First-principles data

We ran r2SCAN-D4/SMD//B3LYP-D4 with no outer waters on the aqueous equilibrium [Fe(CN)(H2O)5]²⁺ + CN⁻ ⇌ [Fe(CN)2(H2O)4]⁺ + H2O (ligand, in any protonation state: cyanide) (remark: the same calculation in ωB97M-V/SMD missed its lab check; the method's mean absolute error on like measurements is 10.1 log units) and found that its log10 of the stability constant at 25 °C is 14.9.

We ran r2SCAN meta-GGA on an O atom (bonded to 3 In and 1 Zn at 2.02 to 2.26 Å) in amorphous 3:2:1 indium-gallium-zinc oxide (pristine structure from quench run 7) (remark: such values missed their lab check; a learned potential made the glass) and found that its ¹⁷O QCC (C_Q) is 2.70 MHz and its electric-field-gradient (EFG) asymmetry η is 0.87.

When an H atom (neighbours In at 1.76 Å (which has 5 O); nearest O at 2.68 and 2.83 Å) at interstitial H (charge -1; as H on metal; nearest metals In at 1.8 Å, Zn at 2.7 Å, In at 2.9 Å, In at 3.3 Å and Ga at 3.3 Å) in amorphous In-Ga-Zn oxide (In:Ga:Zn = 10:1:1) is calculated with r2SCAN meta-GGA (remark: such values missed their lab check, which had only other elements; a learned potential made the glass; the structure isn't a minimum in HSE06; usually not the lowest form at this charge), the C_Q(²H) is 0.054 MHz and the electric-field-gradient (EFG) asymmetry η is 0.06.

When an O atom (in a molecule with no bond to the surface; bonded to H and C; accepting an H bond from N, donating an H bond to N) of intact adsorbed EtOH on amorphous Si3N4 with 4.3 NH2 and 4.3 NH per nm² (coverage 0.86 per nm²) is calculated with r2SCAN+rVV10 (remark: one small patch, and a learned potential made the glass; the surface is metastable, as it has a lower form), the d_O-H is 0.99 Å, the d_O-C is 1.42 Å, the accepted H-bond length (H···acceptor, N donor) is 2.28 Å, the H···acceptor distance of the hydrogen bond donated to N is 1.92 Å and the height along the surface normal, measured from the adsorbate-free slab's topmost heavy atom is -0.4 Å.

We ran r2SCAN meta-GGA on Pd2Si [P-62m] (Fe2P-type crystal, [10-10] tensile test, cell otherwise free to relax) (remark: past the first instability in r2SCAN) and found that its minimum eigenvalue of the acoustic tensor at 5% tensile strain is 11.6 GPa, its minimum eigenvalue of the acoustic tensor at 7.5% tensile strain is 3.8 GPa, its minimum eigenvalue of the acoustic tensor at 12.5% tensile strain is -1.3 GPa, its minimum eigenvalue of the acoustic tensor at 20% tensile strain is -60.8 GPa, its minimum eigenvalue of the acoustic tensor at 30% tensile strain is -305.1 GPa and its minimum eigenvalue of the acoustic tensor at 47.5% tensile strain is -63.2 GPa.

When gaseous BrF4 (name: bromine tetrafluoride) is calculated with binary-encounter-Bethe (BEB) theory on G0W0 levels//ωB97X-D3(BJ) (remark: not checked against measurements), the total EI cross section (200 eV) is 7.56 Å², the total EI cross section (500 eV) is 4.97 Å² and the total EI cross section (1000 eV) is 3.15 Å².

We ran HSE06 hybrid DFT on Nb on Zn's site in MgZn7Se8 [F-43m] (an ordered alloy, on the 4b site with 4 Se neighbours at a mean 2.47 Å) and found that its zero-phonon line for electron capture in charge state +2 is 2.03 eV, its lattice relaxation energy for electron capture by the +2 charge state is 0.30 eV, its mean phonon energy ħω for electron capture at q = +2 is 24 meV, its Huang–Rhys factor (lower bound) for electron capture in the +2 charge state is 12.2, its classical NMP barrier (e⁻ capture, initial charge state +2) is 2.55 eV and its PL band maximum ħω_max for radiative capture of a CBM electron in charge state +2 is 1.74 eV.

When a free-standing (001) film of 3 cation layers cut from polar orthorhombic (Pca21) ZrO2 (polar axis c, bare) is calculated with r2SCAN+rVV10 (remark: not checked against measurements; it may have no barrier to the lower form; only metastable), the vacuum level of the positively polarized surface relative to the negatively polarized surface is -2.25 eV.

We ran harmonic transition-state theory on rev-vdW-DF2 on cyclo[CCCH2CHCHCHCHCH]* + O* → cyclo[CCCH2CHCCHCHCH]* + OH* on Rh(100) (remark: this method missed its lab check on barriers) and found that its log10 of the forward rate constant in s⁻¹ at 200 °C, per site at unit coverages is -0.3, its log10 of the forward rate constant in s⁻¹ at 300 °C, per site at unit coverages is 2.0, its log10 of the forward rate constant in s⁻¹ at 400 °C, per site at unit coverages is 3.6 and its log₁₀(k_−1/s⁻¹), reverse step, per site with θ = 1 for each reacting adsorbate, T = 300 °C is 2.1.

We ran r2SCAN+rVV10 on the ligand transfer F* + HBr → Br* + HF, which hands Br to a top Si atom (originally bonded to 3 O and 1 F) on amorphous SiO2 with 4.1×10¹⁴ F atoms/cm² (cell area 1.45 nm²) (remark: this method missed its lab check on barriers; one patch of a glass that a learned potential made; the surface is metastable, as it has a lower form) and found that its intrinsic barrier from the adsorbed state is 1.90 eV, its transition-state energy vs. reactants at infinite separation is 1.56 eV, its Ea,rev (from the adsorbed products) is 1.12 eV and its largest cumulative energy rise from any state to a later one on the reaction and desorption pathway is 1.90 eV.

We ran RPBE on antimony impurity at the (10-11)[1-210] symmetric tilt boundary in hexagonal close-packed ruthenium (Γ = 1/0.66 atoms/nm²) (remark: the same calculation in r2SCAN missed its lab check) and found that its impurity segregation energy from substitutional solution in bulk ruthenium, energetically most favourable site (negative if bound) is -0.29 eV.

When the elementary step Al(C2H5)3* → Al(C2H5)2* + C2H5* over the Al termination of Al3Ta(110) in the presence of preadsorbed iodine (5.0 atoms/nm²) (A = 1.4 nm²) is calculated with optB88-vdW//rev-vdW-DF2 (remark: the same calculation in rev-vdW-DF2 missed its lab check on clean surfaces' barriers; the saddle has no imaginary mode on a rigid slab; any barrier to entering the layer is left out), the transition-state energy referenced to the vapor-phase reactant is -0.75 eV.